Simulation summary

formula	system	method	remark	harm. freq. [cm-1]
Q³ α-cristobalite SiO2(101) surface (4.9 SiOH nm⁻²)	band of the C-H stretch of CH2 bonded to C and N (the higher in wavenumber of 2 such; one mode per cell) at the reacting site after the step O-H* + SiMe3(NEt2) → O-SiMe2(NEt2)* + CH4, 1.6 nm² per periodic cell	rev-vdW-DF2	such values missed their lab check in r2SCAN+rVV10; the product may have lower forms	2984